DFT results

Task: estimate the r²SCAN with HSE06 band edges result for a Dy substitutional on Sr in Sr$_6$SnO$_8$ (space group Fm-3m, #225) (in the growth regime where the defect forms most readily) (remark: further charges may be stable).
Answer: formation energy with Fermi level at valence band top (charge +1) -2.43 eV and formation energy with Fermi level at valence band top (charge -1) 5.56 eV

Task: estimate the r²SCAN+rVV10 with HSE06 band edges result for interstitial S in potassium lanthanum sulfide (space group R-3m, #166).
Answer: transition level above valence band (+2/0) 0.71 eV, transition level below conduction band (+2/0) 2.78 eV, transition level above valence band (0/-2) 2.91 eV and transition level below conduction band (0/-2) 0.58 eV